Calculated properties

Calculations on the tungsten molybdenum selenide WMo3Se8 [P-6m2, No. 187] with rev-vdW-DF2 yield a hole effective mass (harmonic mean over directions) of 1.035 m₀.
Calculations on the hafnium niobium nitride HfNbN2 [I41/amd, No. 141] with PET-OMAD-S (machine-learned potential) yield a lowest zone-center optical phonon frequency (negative if imaginary) of -165.5 cm-1.
With rev-vdW-DF2, we obtain for GeSi6C7 [R3m, No. 160] an average volume per atom of 11.2 Å³ per atom.
Calculations on Cd2SeTe [P-4m2, No. 115] with GGA-PBE (remark: doubtful: it includes the strain energy of another functional's geometry) yield an energy per atom referenced to the R3m structure of -3.45 meV/atom.
Calculations on Hf3Zr2C4N [Cm, No. 8] (-2% isotropic strain within the (100) plane) with GGA-PBE yield an average DOS within approximately ±0.2 eV of the Fermi level of 0.157 states/eV per atom.
Calculations on GeSi11 [C2, No. 5] with GGA-PBEsol (remark: doubtful) yield an effective mass of electrons of 0.26 m₀.
Calculations on the Pt-Ni-Cu-Al compound PtNiCu2Al4 [Pmmm, No. 47] (-1% isotropic strain within the (001) plane) with GGA-PBE yield an average DOS within approximately ±0.2 eV of the Fermi level of 0.244 states/eV per atom, a strain energy per atom of 1.333 meV/atom and an average in-plane stress (σxx + σyy)/2 (tensile > 0) of -1.548 GPa.
With GGA-PBE, we obtain for LuYAl2O6 [P4/mmm] (on the lattice of LaYAl2O6) an effective mass of electrons of 0.49 m₀.